DFT results

We ran r²SCAN on InGaO2 (R-3m, No. 166) (remark: without LO-TO splitting) and found that its highest-frequency Γ mode without LO–TO splitting is 640 cm-1.
We ran r2SCAN+rVV10 on AgCuCdSnSe4 (I-4, No. 82) (remark: without LO-TO splitting) and found that its highest-frequency Γ mode without LO–TO splitting is 217 cm-1.
We ran r²SCAN on Rb2PtF6 (P-3m1, No. 164) (remark: without LO-TO splitting) and found that its highest-frequency Γ mode without LO–TO splitting is 586 cm-1.
We ran r²SCAN on damiaoite (PtIn2) (remark: without LO-TO splitting) and found that its highest-frequency Γ mode without LO–TO splitting is 137 cm-1.
When MgCrO4·5H2O (P-1, No. 2) is calculated with r2SCAN+rVV10 (remark: without LO-TO splitting), the highest-frequency Γ mode without LO–TO splitting is 3666 cm-1.
When BaTaNbS6 (P3, No. 143) is calculated with r2SCAN+rVV10 (remark: without LO-TO splitting), the highest-frequency Γ mode without LO–TO splitting is 406 cm-1.
We ran r²SCAN on Ba2Ca(BO3)2 (C2/m, No. 12) (remark: without LO-TO splitting) and found that its highest-frequency Γ mode without LO–TO splitting is 1228 cm-1.
We ran r²SCAN on BaMg2Ga2N4 (Cm, No. 8) (remark: without LO-TO splitting) and found that its highest-frequency Γ mode without LO–TO splitting is 686 cm-1.